the reaction O3* → O2* + O* on Ru(0001) precovered with 1.9 (Cp) per nm², 1.59 nm² cell by rev-vdW-DF2 (remark: this method missed its lab check on clean surfaces' barriers; no saddle, as the path falls straight to the products; a reactant or product has no intact minimum) -> barrier along the proposed path, relative to the gas-phase reactant -3.76 eV
Ru(CO)⁻ + N₂⁺ ion-pair channel of gas-phase Ru(CO)(N₂) under electron impact by PBE0-D3(BJ)//ωB97X-D3(BJ) (remark: not checked against measurements) -> 0 K thermochemical threshold energy 15.66 eV
shorted PbTiO₃-based FeCAP (P4mm phase, (001) orientation) with Pt(001) electrodes, 17 cation planes thick, ending in TiO2, fcc Pt strained to fit the film, abrupt single-domain model, with Sn in place of all the outermost cations at its top interface, polarized toward the top interface by LDA on r2SCAN+rVV10 geometries (remark: the same calculation in HSE06 missed its lab check; carriers spilled into the film in r2SCAN+rVV10, so barriers and fields reflect a pinned band edge, not the interface) -> Schottky barrier for electrons ΦBn (P away from the contact) 0.96 eV, electron injection barrier at the electrode to which the polarization points 2.08 eV, φBp at the interface where P points from the electrode into the film 0.73 eV, p-type Schottky barrier with polarisation pointing towards the interface -0.39 eV
MoPt2-type VNi₂, J ∥ [010] on (100), single crystal, Fuchs-Sondheimer-type diffuse surfaces with p = 0 by r2SCAN + a Boltzmann size-effect model (remark: not checked against measurements; its bulk resistivity comes from a calculation that missed its lab check) -> 295 K resistivity of a 5 nm-thick film 22.2 uOhm cm, 295 K resistivity of a 10 nm-thick film 17.9 uOhm cm, 295 K resistivity of a 20 nm-thick film 15.7 uOhm cm
SnO2 (P42/mnm) with Ta on 6.25% of the Sn sites (1.7×10²¹ cm⁻³), periodic array of neutral dopants, at the undoped r2SCAN lattice, no spin-orbit coupling by r2SCAN (remark: the same calculation in HSE06 missed its lab check) -> optical effective mass for E ∥ c (pure host, rigid bands, equal electron count) 0.399 m_0, conductivity effective mass perpendicular to c (pristine host, rigid-band model, same electron density) 0.489 m_0
La substituting for Zr paired with an O vacancy at the 180° domain wall on (100) in polar orthorhombic (Pca2₁) ZrO₂, tetragonal mode unflipped at the wall, zero polar-layer shift, total defect charge +1, sites (0, 0, 0) and (0.25, -0.25, 0.25) of the nonpolar prototype cell, 3-fold O site, areal pair density 1/(51 Å²) by r2SCAN on r2SCAN+rVV10 geometries (remark: not checked against measurements; the defect changes its form as the wall passes; the defect's form is only metastable; uncorrected for its images' field, which can attract the wall) -> absolute energy difference between the two domains 0.398 eV
Pca2_1 Hf₀.₅Zr₀.₅O₂ (001) slab in vacuum (6 cation layers), polar c axis, alternating Hf and Zr planes, 1×2 supercell, 2 OH⁻ adsorbed on the positive surface and 2 H⁺ on the negative surface per 53 Å² cell by one-shot HSE06 on r2SCAN+rVV10 orbitals and geometries (remark: not checked against measurements; sensitive to the arrangement of H; the k-mesh can miss a band edge) -> ionisation energy EI on the P+ side 7.61 eV, ionization potential of the negatively polarized surface 6.65 eV, EA of the positively polarized surface 2.27 eV, P− surface electron affinity 1.31 eV, computed bandgap (counting any surface states) 5.3 eV
single Na atom on defective monolayer h-BN (free-standing, single N vacancy) by RPBE on r2SCAN+rVV10 geometries (remark: the same calculation in r2SCAN+rVV10 missed its lab check) -> E_ads at the most favorable site, referenced to the isolated atom, positive for binding 0.92 eV, energy at the penetration transition state, referenced to the free atom 3.90 eV, energy at the most stable site relative to an adatom on the pristine sheet -0.94 eV, transition-state energy of through-layer migration, adatom on the pristine layer as reference 3.88 eV
a-Al₂O₃ functionalized with OH at 7.2 groups/nm², Cl atom (bonded to Al; accepting an H bond from O; one of 2 alike) of intact adsorbed AlMeCl2, adsorption density 0.90 nm⁻² by r2SCAN ΔSCF on r2SCAN+rVV10 geometries (remark: its lab check passed, but had no case like this; one small patch, and a learned potential made the glass; the surface is metastable, as it has a lower form) -> Cl 2p3/2 binding energy (referenced to the vacuum level of the adsorbate-free surface, calibrated to one measured line) 204.37 eV
gaseous pyrrole⁺, doublet, cation of: pyrrole by ωB97X-D3(BJ) -> ZPE correction 2.252 eV
aqueous [Ta(C2H2O3)(OH)3(H2O)], distorted octahedral, singlet, ligand bound by 1 alcohol O and 1 carboxyl O; ligand, in any protonation state: glycolate by B3LYP-D4/C-PCM with no outer waters -> highest ν_harm 3822 cm^-1
GaAs, interstitial tungsten atom (Wᵢ), global-minimum configuration found for each charge state by HSE06 -> E(0/+1) - E_VBM 0.94 eV, pressure dependence of the (+1/0) level above EV, d(ET − EV)/dP -14 meV/GPa, rate of change with pressure of EC − ET for the (+1/0) level 131 meV/GPa